Task: estimate the DFT-HSE06 result for CPSc$_{3}$ (space group Cmcm).
Answer: calculated band gap 0.0 eV

Q: What does MACE-MPA-0+D3(BJ) (machine-learned potential) give for AgBr$_{4}$CsCuLi (space group C2)?
A: The formation energy is -1.2 eV/atom.

Task: estimate the rev-vdW-DF2 result for cinnabar-type HgSe (space group P3221).
Answer: lattice constant a 4.319 Å and lattice constant c 9.851 Å

Task: estimate the PET-MAD-S 1.6 (machine-learned potential) result for a neutral tellurium vacancy defect (6-fold site) in La$_{4}$Te$_{7}$ (space group Cmm2) (33-atom supercell, La-rich conditions).
Answer: formation energy -1.4 eV

Task: estimate the DFT (LDA) result for CoCu$_{2}$IrS$_{4}$ (space group Pm).
Answer: calculated band gap 0.4 eV

Q: What does HSE12s give for Ta2NbCo2Cu (space group I4/mmm)?
A: The density of states within about 0.4 eV of the Fermi level is 0.754 states/eV per atom.

Q: What does BEEF-vdW give for palladium replacing rhodium in Fe$_{5}$Pt$_{2}$Rh (space group I4/mmm) (1-in-4 replacement)?
A: The density of states within about 0.4 eV of the Fermi level is 1.045 states/eV per atom, the spin polarisation near the Fermi level is -34.71 %, the net spin moment of the cell is 59.13 μB and the largest spin moment on one atom is 2.769 μB.

Q: What does DFT-HSE06 give for a (100) film of AlIr$_{4}$ (roughly 9 Å in thickness, a {310} face of the cubic parent, outermost iridium substituted with cobalt)?
A: The calculated band gap is 0.0 eV.